DFT results

Sr8MgAl2 [No. 71] by r2SCAN meta-GGA => product of resistivity and electron mean free path along the least favourable axis 62.5 ×10⁻¹⁶ Ω m²
Y11Ni4In9 [No. 65] by r2SCAN meta-GGA => A_U 0.22
Hf2CuAu [P4mm], 197Au Mössbauer spectrum by r2SCAN meta-GGA => gold quadrupole splitting Δ -1.47 mm/s, V_zz(Au) -13.9 ×10²¹ V/m², η_Q(Au) 0.00
AuSn3Se2 [No. 139], gold-197 Mössbauer spectra by r²SCAN+rVV10 => gold quadrupole splitting Δ -0.66 mm/s, V_zz(Au) -6.20 ×10²¹ V/m², η_Q(Au) 0.00
Ga5P3Se2S [No. 25] by r2SCAN meta-GGA => r.m.s. amplitude of vibration of selenium parallel to the a axis at 298 K 0.091 angstrom, r.m.s. amplitude of vibration of selenium parallel to the b axis at 298 K 0.092 angstrom, Se c-axis RMS displacement at 298 K 0.098 angstrom, r.m.s. amplitude of vibration of sulfur parallel to the a axis at 298 K 0.142 angstrom, r.m.s. amplitude of vibration of sulfur parallel to the b axis at 298 K 0.090 angstrom, S c-axis RMS displacement at 298 K 0.092 angstrom
GaAlSbAs [R3m], holes by HSE06 + SOC => 900 K Seebeck coefficient when doped to 1e+18 carriers per cubic centimeter -47 uV/K, 900 K Seebeck coefficient when doped to 1e+19 carriers per cubic centimeter 63 uV/K, 900 K Seebeck coefficient when doped to 1e+20 carriers per cubic centimeter 172 uV/K
FeAl2Si2 [No. 12] by r2SCAN meta-GGA => product of resistivity and electron mean free path along the least favourable axis 27.8 ×10⁻¹⁶ Ω m²
güggenite (Cu2MgO3) by r2SCAN meta-GGA => lowest spin-wave speed c_min 29 km s⁻¹
RbFeF4 [No. 123] by r²SCAN + SOC => orbital moment μ_L of Fe for spins parallel to the c axis 0.011 μB, orbital magnetic moment of iron with spins along the a axis 0.012 μB
monolayer BiOBr contacted by ZrN (100) by r²SCAN+rVV10 with HSE06 band edges (remark: this method failed a lab check: a barrier's change between two contacts, against spectra) => E_c − E_F at the interface -0.954 eV
Sr2MgIn [Cmcm] by r2SCAN meta-GGA => V_zz(Sr) -2.18 ×10²¹ V/m², η_Q(Sr) 0.77, absolute value of eQV_zz/h at the strontium nucleus 16.0 MHz, frequency of the uppermost Sr NQR line 2.54 MHz, V_zz(Mg) -1.65 ×10²¹ V/m², η_Q(Mg) 0.68
C2/m ZnV2O6 (10-1) on a P-62m CaAgAs (10-10) substrate by r²SCAN+rVV10 with HSE06 band edges (remark: this method missed its lab check) => conduction band offset ΔE_c (positive if lower in CaAgAs) 0.29 eV
K2NiBr2Cl2 [No. 69] by r²SCAN+U+rVV10 => calculated minimum direct band gap 1.77 eV
In0.3125Al0.6875N/Al0.25Ga0.75N on GaN(10−10) by HSE06 + SOC (remark: the electron barrier from the first layer into the second missed its lab check) => calculated band gap of In0.3125Al0.6875N 3.229 eV
Ta4Nb3Co6 [No. 166] by r²SCAN + SOC => MAE density 1.22 MJ/m³, magneto-crystalline anisotropy energy E_MCA 0.24 meV per magnetic atom
Sr4SbAsO [No. 107], CB electrons by r²SCAN + SOC => maximum power factor per unit relaxation time (PF/τ) at 900 K 16 ×10¹⁰ W/(m K² s)
WO3 [No. 113], O_i by r²SCAN with HSE06 band edges (remark: The perfect crystal gains by a distortion that a defect or a carrier set off in another calculation, so it is probably unstable at 0 K, and these numbers are for the undistorted form) => (+1/+2) thermodynamic transition level above the valence band edge 1.22 eV, (+1/+2) thermodynamic transition level below the conduction band edge 1.25 eV, (0/+1) thermodynamic transition level above the valence band edge 1.42 eV, (0/+1) thermodynamic transition level below the conduction band edge 1.06 eV, (-2/0) thermodynamic transition level above the valence band edge 2.06 eV, (-2/0) thermodynamic transition level below the conduction band edge 0.42 eV
a-Ge0.14Te0.86 by r²SCAN with HSE06's shift (remark: a learned potential made the glass; this method failed a lab check: Tauc gap, between like materials) => calculated optical gap E_opt from Tauc extrapolation 0.647 eV
La2Ir2Al [No. 71] by r2SCAN meta-GGA => V_zz(Ir) 32.4 ×10²¹ V/m², η_Q(Ir) 0.85
Mo2O4(P2O7) [Pnma], W on Mo's site, site 4c at -0.0 0.25 0.22, in the growth that favours it most by r²SCAN with HSE06 band edges => defect formation energy at the valence band maximum (q = +1) -0.83 eV, defect formation energy at the valence band maximum (q = 0) 0.33 eV
CuAuAl2O4 [P-6m2] by r²SCAN + SOC (remark: The undoped crystal's own electrons and holes change the coefficient by 10 μV/K or more up to 10¹⁸ per cm³ at 900 K, and the second set's often at heavier doping and lower temperature too. Those values hang on the gap, and on giving electrons and holes the same relaxation time. r2SCAN usually makes a gap too narrow. HSE06 gives these bands a gap of 2.11 eV) => S_a (undoped, 600 K) 652 uV/K, Seebeck coefficient S_c of the undoped material at 600 K -1145 uV/K
FeIrO4 [No. 13], iridium-193 Mössbauer spectra by r2SCAN meta-GGA => iridium quadrupole splitting Δ 1.60 mm/s, V_zz(Ir) 9.06 ×10²¹ V/m², η_Q(Ir) 0.97
Ni4Pt5 [No. 12] by r²SCAN + SOC => MAE density 1.48 MJ/m³, magneto-crystalline anisotropy energy E_MCA 0.28 meV per magnetic atom, anisotropy field B_a 6.9 T, hardness parameter κ 2.51, upper limit of the energy product 59 kJ/m³
Co2TaAl [Fm-3m], neutral Al vacancy, Al-rich by r2SCAN meta-GGA (remark: ends as Co on Al's site beside a vacancy of Co) => E_f 3.57 eV
monolayer Bi2Te2Se stacked on monolayer GaTe by r²SCAN+rVV10 with HSE06 band edges (remark: this method failed a lab check: barrier for holes) => valence band offset ΔE_v (positive if lower in Bi2Te2Se) -0.083 eV
Cd2BeO3 [No. 36], Li_Cd, in the growth limit that most favours this defect by r²SCAN with HSE06 band edges => formation energy with the Fermi level at midgap 1.05 eV
P4/nmm BiOCl (001) on a Fd-3m MgRh2O4 (100) substrate by r²SCAN+rVV10 with HSE06 band edges (remark: this method missed its lab check) => valence band offset ΔE_v (positive if lower in MgRh2O4) -2.54 eV, conduction band offset ΔE_c (positive if lower in MgRh2O4) -2.42 eV
In0.5625Al0.4375P/AlAs on GaAs(110) by HSE06 + SOC => conduction band offset ΔE_c (positive if lower in In0.5625Al0.4375P) -0.068 eV
Ca2OsO6 [No. 136] by r2SCAN meta-GGA => absolute value of eQV_zz/h at the osmium nucleus 111 MHz, frequency of the uppermost Os NQR line 57.8 MHz
α-CsHF2 [I4/mcm], holes by HSE06 + SOC => 600 K Seebeck coefficient when doped to 1e+18 carriers per cubic centimeter 803 uV/K, 600 K Seebeck coefficient when doped to 1e+19 carriers per cubic centimeter 605 uV/K, 600 K Seebeck coefficient when doped to 1e+20 carriers per cubic centimeter 408 uV/K, 600 K Seebeck coefficient when doped to 1e+21 carriers per cubic centimeter 222 uV/K
La4CoRh [C2/m] by r2SCAN meta-GGA => spin polarisation at the Fermi level 4 %
Ba2Zn3Ga4Sn [No. 115] by r2SCAN meta-GGA => elastic tensor component C44 26.7 GPa